{"formula": "PtSnHfS₆", "sg": "P312, #149", "case": "two-dimensional crystal, layer count 4", "xc": "r2SCAN+rVV10+SOC", "electron affinity [eV]": 5.09}
{"formula": "Ga₂Si₂O₇", "sg": "P2₁/c, #14", "case": "(010) face, film 4.7 angstroms in thickness", "xc": "LDA", "electron affinity [eV]": 5.28}
{"formula": "AlGa₂Sb₃", "sg": "Cmc2₁, #36", "case": "(100) face, film 13.0 angstroms in thickness", "xc": "PBEsol", "electron affinity [eV]": 3.89}
{"formula": "Mg₂SrO₃", "sg": "Immm, #71", "case": "(100) face, film 6.7 angstroms in thickness", "xc": "HISS+SOC", "electron affinity [eV]": 1.70}
{"formula": "anti-PbCl2-type dirubidium telluride", "case": "(001) face, film 10.9 angstroms in thickness", "xc": "HSE12s+SOC", "electron affinity [eV]": 1.33, "lab value": "Rb2Te (phase not stated): electron affinity = 0.5 eV"}
{"formula": "magnesium metavanadate (MgV₂O₆)", "sg": "C2/c, #15", "case": "(001) face, film 10.8 angstroms in thickness", "xc": "PBEsol+U", "electron affinity [eV]": 5.06}
{"formula": "In5P3Sb2", "sg": "C2", "case": "(100) surface, 9.7 Å film", "xc": "r²SCAN", "electron affinity [eV]": 3.33}
{"formula": "bismuth telluride chloride (BiTeCl)", "sg": "P6₃mc, #186", "case": "two-dimensional crystal, layer count 2", "xc": "LDA", "remark": "doubtful", "electron affinity [eV]": 4.26}
{"formula": "HfSn₂SiO₆", "sg": "R3, #146", "case": "two-dimensional crystal, layer count 3", "xc": "r2SCAN+rVV10", "remark": "doubtful", "electron affinity [eV]": 2.46}
{"formula": "FeSeS", "sg": "P2₁3, #198", "case": "(001) face, film 11.0 angstroms in thickness", "xc": "HSE12", "electron affinity [eV]": 3.27}
{"formula": "magnesium carbodiimide (MgCN₂)", "case": "(112̄0)-oriented film, about 8 Å thick, with cadmium in place of the outermost magnesium", "xc": "PBEsol", "electron affinity [eV]": 2.44}
{"formula": "Sc₂Se₂Te", "sg": "Immm, #71", "case": "(100) face, film 7.8 angstroms in thickness", "xc": "TM", "electron affinity [eV]": 3.96}